{"formula": "non-crystalline SiO2 with 4.1 surface OH groups per square nanometer", "case": "MoO2Cl2 adsorbed on a full inhibitor layer of 1,3-diisopropylimidazol-2-ylidene (bound by IiPr + H* → C9H17N2*; 0.7 per nm²), 1.45 nm² cell", "xc": "transition-state theory on r²SCAN+rVV10", "remark": "not checked against measurements; one patch of a glass that a learned potential made; the slab has a lower form; with estimated vibrations", "Arrhenius activation energy of molecular desorption (400 °C) [eV]": 1.50, "log10 of the prefactor of molecular desorption in s⁻¹ (400 °C)": 17.3, "log10 of the rate constant of molecular desorption in s⁻¹ (250 °C)": 2.8, "log10 of the rate constant of molecular desorption in s⁻¹ (400 °C)": 6.1, "log10 of the rate constant of molecular desorption in s⁻¹ (550 °C)": 8.1}
{"formula": "clean Ru(0001)", "case": "HfCl4 adsorbed on a full inhibitor layer of pivalic acid (bound by tBuCOOH → C5H9O2* + ½ H2; 3.8 per nm²), less one molecule per cell,, 1.57 nm² cell", "xc": "transition-state theory on r²SCAN+rVV10", "remark": "not checked against measurements; it binds more strongly between the inhibitors; with estimated vibrations", "Arrhenius activation energy of molecular desorption (250 °C) [eV]": 0.44, "log10 of the prefactor of molecular desorption in s⁻¹ (250 °C)": 16.5, "log10 of the rate constant of molecular desorption in s⁻¹ (150 °C)": 11.2, "log10 of the rate constant of molecular desorption in s⁻¹ (250 °C)": 12.2, "log10 of the rate constant of molecular desorption in s⁻¹ (350 °C)": 12.9}
{"formula": "non-crystalline Al2O3 with 7.2 surface OH groups per square nanometer", "case": "tetrakis(dimethylamido)zirconium adsorbed, 1.11 nm² cell", "xc": "transition-state theory on optB88-vdW//r²SCAN+rVV10", "remark": "not checked against measurements; crowded by its periodic images; includes a surface proton's move; one patch of a glass that a learned potential made; the slab has a lower form", "Arrhenius activation energy of molecular desorption (250 °C) [eV]": 2.07, "log10 of the rate constant of molecular desorption in s⁻¹ (150 °C)": -0.8, "log10 of the rate constant of molecular desorption in s⁻¹ (250 °C)": 3.9, "log10 of the rate constant of molecular desorption in s⁻¹ (350 °C)": 7.1, "log10 of the rate constant of molecular desorption in s⁻¹ (450 °C)": 9.4}
{"formula": "NH2/NH-terminated amorphous Si3N4 (4.3 NH2/nm², 4.3 NH/nm²)", "case": "tetrakis(dimethylamido)molybdenum adsorbed, 1.16 nm² cell", "xc": "transition-state theory on rev-vdW-DF2//r²SCAN+rVV10", "remark": "not checked against measurements; one patch of a glass that a learned potential made; the reference surface relaxed to a lower form; the slab has a lower form", "Arrhenius activation energy of molecular desorption (250 °C) [eV]": 0.60, "log10 of the rate constant of molecular desorption in s⁻¹ (150 °C)": 11.4, "log10 of the rate constant of molecular desorption in s⁻¹ (250 °C)": 12.8}
{"formula": "clean W(110)", "case": "(dimethylamino)dimethyl(3,3,3-trifluoropropyl)silane adsorbed, 1.13 nm² cell", "xc": "transition-state theory on rev-vdW-DF2//r²SCAN+rVV10", "remark": "this method missed its lab check on desorption", "Arrhenius activation energy of molecular desorption (250 °C) [eV]": 1.17, "log10 of the rate constant of molecular desorption in s⁻¹ (150 °C)": 6.1, "log10 of the rate constant of molecular desorption in s⁻¹ (250 °C)": 8.8, "log10 of the rate constant of molecular desorption in s⁻¹ (350 °C)": 10.6, "log10 of the rate constant of molecular desorption in s⁻¹ (450 °C)": 11.9}